DFT results

compound, case, functional, remark, result
a-InGaZnO4 (cooling rate 3 K/ps), "O atom (bonded to 2 In and 1 Ga at 1.91 to 2.18 Å), pristine structure from quench run 7", HSE06 on r2SCAN geometries, "such values missed their lab check; a learned potential made the glass; the sign means little, as η is near 1", ¹⁷O quadrupole coupling C_Q (eQV_zz/h) -4.05 MHz
amorphous indium gallium zinc oxide with an atomic ratio of In:Ga:Zn = 3:1:2, "O atom (bonded to 1 In and 2 Ga; 2.79 Å from the defect) at an O vacancy holding one H (charge +1; as H on metal; the missing O was bonded to 2 In, 1 Ga and 1 Zn; nearest metals In at 2.0 Å, In at 2.2 Å, Ga at 2.3 Å, Zn at 2.9 Å and Ga at 3.3 Å)", r2SCAN, such values missed their lab check; a learned potential made the glass, ¹⁷O quadrupole coupling C_Q (eQV_zz/h) 5.32 MHz; asymmetry parameter of the nuclear quadrupole interaction 0.55